DFT results

zinc blende CSi, C self-interstitial (C$_{i}$), 3C polytype, charge +1, spin 1/2, about D2 symmetry, nucleus: Si with 4 C at 1.87 to 1.90 Å, 3.08 Å from the atom with the most spin, mean of 4 alike | PBEsol on HSE06 geometries (remark: the isotropic part lacks core polarization) | ²⁹Si Fermi contact term: -4.85 MHz | b(²⁹Si) (A∥ = a + 2b): -0.38 MHz